First-principles data

We ran r2SCAN+rVV10 on the reaction RuCpEt(CO)2 → RuC9H10O2* (in which its C bonds to the surface's N; RuCpEt(CO)2 = dicarbonyl(cyclopentadienyl)(ethyl)ruthenium) on clean TiN(100) (A = 1.16 nm² per cell) (remark: this method missed its lab check on barriers; the saddle may be that of another motion) and found that its activation barrier from the adsorbed state is 0.87 eV and its apparent activation energy relative to the separated reactants is -0.88 eV.
We ran optB88-vdW//r2SCAN+rVV10 on the reaction [C5H7O2]* + HfCpCl3 → Cl* + [C5H7O2]Hf(C5H5)Cl2* (HfCpCl3 = trichloro(cyclopentadienyl)hafnium) at a full inhibitor layer of acetylacetone (enol) (bound by Hacac + OH* → C5H7O2* + H2O; 3.3 per nm²), less one molecule per cell, on amorphous HfO2 with 6.7 OH per 100 Å² of surface (A = 1.19 nm² per cell) (remark: not checked against measurements; in the adsorbed product the ligand only bridges to the surface; one patch of a glass that a learned potential made) and found that its ΔE_rxn (separated reactants → adsorbed products) is -0.58 eV.
When the reaction O-H* + MoO2Cl2 → O-MoO2Cl* + HCl at a full inhibitor layer of benzoic acid (bound by PhCOOH + OH* → C7H5O2* + H2O; 3.4 per nm²), less one molecule per cell, on amorphous SiO2 with 4.1 OH per 100 Å² of surface (lateral cell area 1.45 nm², under 10 Pa of gas) is calculated with transition-state theory on r2SCAN+rVV10 (remark: not checked against measurements; one patch of a glass that a learned potential made; the slab has a lower form; with estimated vibrations), the Arrhenius parameter Ea for the rate constant from the adsorbed state at 400 °C is 0.99 eV.
We ran r2SCAN+rVV10 on the reaction Ru(EtCp)2 → C14H17Ru* + H* (by C-H scission; Ru(EtCp)2 = bis(ethylcyclopentadienyl)ruthenium) at a full inhibitor layer of thiophene (bound by thiophene → C4H3S* + ½ H2; 4.7 per nm²) on bare Cu(111) slab (A = 1.48 nm² per cell) (remark: not checked against measurements; a higher saddle may lie on the way; an unconfirmed saddle; the inhibitors move aside, over an unknown barrier) and found that its apparent activation energy relative to the separated reactants is 2.11 eV, its activation barrier from the adsorbed state is 2.94 eV and its shift of the transition-state energy by the inhibitor, inhibited less uninhibited surface, each at its best site is 2.15 eV.
When the reaction [C3H3N2]* + Ru(tmm)(CO)3 → [C3H3N2]Ru(tmm)(CO)2* + CO (Ru(tmm)(CO)3 = tricarbonyl(trimethylenemethane)ruthenium) at a full inhibitor layer of imidazole (bound by imidazole → C3H3N2* + ½ H2; 4.4 per nm²), less one molecule per cell, on bare Ru(0001) slab (A = 1.57 nm² per cell) is calculated with optB88-vdW//r2SCAN+rVV10 (remark: not checked against measurements; other bonds change too), the ΔE_rxn (separated reactants → adsorbed products) is -1.85 eV and the overall energy change of reaction from isolated reactants to isolated products is 0.02 eV.